First-principles data

When F on O's site next to Ti on Zr's site in monoclinic ZrO2 in P21/c (charge -1, spin 1, on the O site with 3 Zr at a mean 2.09 Å, about C1 symmetry, nucleus: Ti with 6 O at 2.14 to 2.29 Å and 1 F at 2.20 Å, part of the defect and with the most spin) is calculated with PBEsol on HSE06 geometries (remark: transition-metal guests' couplings missed their lab check; much of the isotropic part may be the PAW potential's error; the orbital term is left out, and may be large), the isotropic ⁴⁷Ti hyperfine coupling a is 27.7 MHz.

When a Pt_Ti center in antiferrodistortive STO (charge -1, spin 1/2, about C1 symmetry, nucleus: Ti with 6 O at 1.79 to 2.03 Å, 3.93 Å from the atom with the most spin) is calculated with DFT-HSE06 (remark: hardly checked against measurements for such a metal; some of the distortion may be the host's own), the isotropic ⁴⁷Ti hyperfine coupling a is -8.69 MHz and the axial ⁴⁷Ti hyperfine coupling b (A∥ = a + 2b) is -1.71 MHz.

We ran DD-PBE0 on HSE06 geometries on a Mo_Ti center in rutile (titanium dioxide) (charge +1, spin 1/2, about Cs symmetry, nucleus: Ti with 6 O at 1.94 to 2.01 Å, 3.6 Å from the atom with the most spin, mean of 2 alike) (remark: hardly checked against measurements for such a metal; its structure isn't quite that of the measured centre) and found that its isotropic ⁴⁷Ti hyperfine coupling a is -3.91 MHz and its axial ⁴⁷Ti hyperfine coupling b (A∥ = a + 2b) is -0.53 MHz.

We ran DD-PBE0 on HSE06 geometries on a Ti_Si-O_C pair in 4H-silicon carbide in P6_3mc (4H polytype, charge -1, spin 1/2, on the hexagonal site of C and the quasi-cubic site of Si, about Cs symmetry, nucleus: Ti with 1 O at 2.04 Å, 3 C at 2.07 to 2.30 Å and 1 Si at 2.61 Å, part of the defect and with the most spin) (remark: transition-metal guests' couplings missed their lab check; much of the isotropic part may be the PAW potential's error; the orbital term is left out, and may be large) and found that its isotropic ⁴⁷Ti hyperfine coupling a is 20.3 MHz.

When a Ti_Al-Li_Al pair in wurtzite aluminum nitride (charge 0, spin 1/2, about Cs symmetry, nucleus: Ti with 4 N at 1.84 to 1.93 Å, part of the defect, 4.97 Å from the atom with the most spin) is calculated with DD-PBE0 on HSE06 geometries (remark: transition-metal guests' couplings missed their lab check), the isotropic ⁴⁷Ti hyperfine coupling a is -0.67 MHz and the axial ⁴⁷Ti hyperfine coupling b (A∥ = a + 2b) is -0.10 MHz.

When a Ti_Ga center in cubic gallium phosphide (charge -1, spin 1, about Td symmetry, nucleus: Ti with 4 P at 2.45 Å, part of the defect and with the most spin) is calculated with PBEsol on HSE06 geometries (remark: transition-metal guests' couplings missed their lab check; much of the isotropic part may be the PAW potential's error; the orbital term is left out, and may be large), the isotropic ⁴⁷Ti hyperfine coupling a is 13.4 MHz.

When a H_i-Ti_Hf pair in orthorhombic hafnia (HfO2) in Pca2_1 (charge +2, spin 1/2, about C1 symmetry, nucleus: Ti with 7 O at 1.89 to 2.43 Å and 1 H at 2.33 Å, part of the defect, 2.07 Å from the atom with the most spin) is calculated with PBEsol on HSE06 geometries (remark: transition-metal guests' couplings missed their lab check; much of the isotropic part may be the PAW potential's error; the electron may be partly the host's own; the orbital term is left out, and may be large), the isotropic ⁴⁷Ti hyperfine coupling a is 3.49 MHz.

We ran DD-PBE0 on HSE06 geometries on Si on N's site next to Ti on Si's site in beta-Si3N4 in P63/m (charge +3, spin 1, on the N site with 3 Si at a mean 1.74 Å, about Cs symmetry, nucleus: Ti with 6 N at 2.47 to 2.61 Å and 3 Si at 2.71 to 2.80 Å, part of the defect and with the most spin) (remark: transition-metal guests' couplings missed their lab check; much of the isotropic part may be the PAW potential's error; the orbital term is left out, and may be large) and found that its isotropic ⁴⁷Ti hyperfine coupling a is 25.8 MHz.